Calculated properties

With r²SCAN, we obtain for a Si dangling bond (backed by three O) near the interface of SiO2 on the polar faces of 4H-SiC (4.6 Å into the amorphous SiO2 from interface 1, the Si face, (0001), of 4H-SiC against SiO2, total charge 0, reaction: Si• + HF → Si-F + H) (remark: one path at one site in one model; the released atom ends up bonded, not free; an end point may not be fully relaxed; the reactants have a lower arrangement; not checked against measurements) an E$_{IS}$ relative to neutral DB + HF(g) of -0.22 eV.

Calculations on Si_3≡Si• near SiO$_{2}$ on Si$_{0.75}$Ge$_{0.25}$(001) strained to the Si lattice (0.8 Å into the Si0.75Ge0.25 from interface 2, total charge 0, reaction: Si• + HF → Si-F + H) with LC-ωPBE (remark: one path at one site in one model; the released atom ends up bonded, not free; not checked against measurements) yield an E$_{IS}$ relative to neutral DB + HF(g) of 0.05 eV, a ΔE$_{TS}$ vs. DB⁰ + HF(g) of 1.34 eV and a reaction energy from isolated reactants to isolated products of 0.28 eV.

With r2SCAN+rVV10, we obtain for an As_2O≡Ga• centre near the interface of Al$_{2}$O$_{3}$ on Ga-terminated GaAs(001) (0.8 Å into the GaAs from interface 1, the upper cation-terminated (001) face of GaAs against Al2O3, total charge 0, reaction: Ga• + HF → Ga-F + H) (remark: one path at one site in one model; the released atom ends up bonded, not free; the start is hardly a minimum; not checked against measurements) an E$_{IS}$ relative to neutral DB + HF(g) of -0.30 eV.

With r2SCAN+rVV10, we obtain for a Si dangling bond (backed by two Si and one O) near the interface of SiO2 on Si(001) (model 3) (0.7 Å into the Si from interface 2, total charge 0, reaction: Si• + HF → Si-F + H) (remark: one path at one site in one model; the released atom ends up bonded, not free; not checked against measurements) an E$_{IS}$ relative to neutral DB + HF(g) of 0.12 eV, an E$_{FS}$ relative to neutral DB + HF(g) of -0.81 eV and a reaction energy from isolated reactants to isolated products of 0.07 eV.